r2SCAN meta-GGA run on orthorhombic P2Sc3 (space group Pnma, orthorhombic) finished: average volume per atom = 19.0 Å3/atom
HSE06 with spin–orbit coupling run on cubic ordered Mg0.75Hg0.25Te (space group P-43m, cubic) finished: intrinsic carrier density at 900 K = 9.1e+14 cm^-3